First-principles data

An O atom (neighbours Zn at 1.90 Å (which has 4 O), Zn at 1.93 Å (4 O), Zn at 1.97 Å (3 O), In at 2.22 Å (6 O); 3.11 Å from the defect) at interstitial H (charge -1; as H on metal; nearest metals Zn at 1.6 Å, In at 1.9 Å, Zn at 2.2 Å, Zn at 3.1 Å and In at 3.2 Å) in indium zinc oxide (amorphous, 1 In per 5 Zn) was studied in DFT (r2SCAN) (remark: such values missed their lab check; a learned potential made the glass; usually not the lowest form at this charge; includes a lasting rearrangement of the glass), where its oxygen-17 quadrupolar coupling C_Q equals -2.09 MHz and its asymmetry parameter of the nuclear quadrupole interaction equals 0.70. An O atom (bonded to 1 Ga and 3 Zn; to 1 Ga and 2 Zn without the defect; 3.16 Å from the defect) at interstitial H (charge -1; as H on metal; nearest metals Zn at 1.6 Å, Zn at 1.6 Å, Ga at 2.7 Å, Ga at 3.0 Å and Ga at 3.4 Å) in amorphous Ga-Zn oxide (Ga:Zn = 1:1) was studied in DFT (r2SCAN) (remark: such values missed their lab check; a learned potential made the glass; usually not the lowest form at this charge; includes a lasting rearrangement of the glass), where its oxygen-17 quadrupolar coupling C_Q equals 3.43 MHz and its asymmetry parameter of the nuclear quadrupole interaction equals 0.62. An O atom (bonded to 3 Ga; 3.48 Å from the defect) at an O vacancy holding two H (charge 0; as two H on metals; the missing O was bonded to 1 Ga and 3 Zn; nearest metals Zn at 1.7 Å, Zn at 2.0 Å, Ga at 2.3 Å, Zn at 2.9 Å and Ga at 3.2 Å) in amorphous multicomponent oxide with In, Ga and Zn cations in a mole ratio of 1:3:2 was studied in DFT (r2SCAN) (remark: such values missed their lab check; a learned potential made the glass), where its oxygen-17 quadrupolar coupling C_Q equals 5.70 MHz and its asymmetry parameter of the nuclear quadrupole interaction equals 0.14. An O atom (bonded to 2 Ga at 1.80 to 1.82 Å) in amorphous In-Ga oxide (In:Ga = 1:5) (defect-free, quenched sample 5) was studied in LAK on r2SCAN geometries (remark: such values missed their lab check; a learned potential made the glass), where its oxygen-17 quadrupolar coupling C_Q equals -4.64 MHz.